Si, Au_Si-Fe_i pair, charge -1, spin 2, about Cs symmetry, nucleus: Si with 4 Si at 2.33 to 2.36 Å, 4.74 Å from the atom with the most spin, mean of 2 alike by HSE06 (remark: the ground state is unsure) => net spin on the atom (in its Voronoi cell) 0.041 electrons, net s spin on the atom (in its PAW sphere) 0.005 electrons, net p spin on the atom (in its PAW sphere) 0.017 electrons, net d spin on the atom (in its PAW sphere) 0.001 electrons